DFT results

When CaHg2 (Fd-3m, cubic) is calculated with GGA-PBE, the crystal density is 9.23 g/cm³, the cohesion energy is 1.08 eV/atom and the density of states at the Fermi energy is 0.52 per eV per atom.

We ran r2SCAN meta-GGA on Al17Mo4S32 (P-42m, tetragonal) and found that its crystal density is 2.90 g/cm³, its E_hull (compound itself excluded from the hull) is 54 meV/atom and its cohesion energy is 4.48 eV/atom.

When GdN (P63/mmc) is calculated with r2SCAN meta-GGA, the crystal density is 9.18 g/cm³, the E_hull (compound itself excluded from the hull) is 117 meV/atom, the cohesion energy is 6.07 eV/atom and the density of states at the Fermi energy is 0.02 per eV per atom. When GdN (Fm-3m) is measured, the density is 9.103 g/cm³ (X-ray).

When Y7As3 (P63mc) is calculated with GGA-PBE, the crystal density is 5.27 g/cm³, the E_hull (compound itself excluded from the hull) is 40 meV/atom, the cohesion energy is 4.72 eV/atom and the density of states at the Fermi energy is 0.93 per eV per atom.

When Cr2Si2O7 (C2/m) is calculated with r2SCAN+U, the crystal density is 3.92 g/cm³ and the E_hull (compound itself excluded from the hull) is 86 meV/atom.

When B4DyNi (Cmmm, orthorhombic) is calculated with GGA-PBE, the crystal density is 7.58 g/cm³, the E_hull (compound itself excluded from the hull) is 47 meV/atom and the density of states at the Fermi energy is 0.35 per eV per atom.

We ran r2SCAN meta-GGA on Ga2HfTe4 (R-3m, rhombohedral) and found that its crystal density is 6.02 g/cm³ and its E_hull (compound itself excluded from the hull) is 10 meV/atom.

When K2MnPdCl6 (P4/m) is calculated with r2SCAN+U, the crystal density is 3.08 g/cm³ and the E_hull (compound itself excluded from the hull) is 30 meV/atom.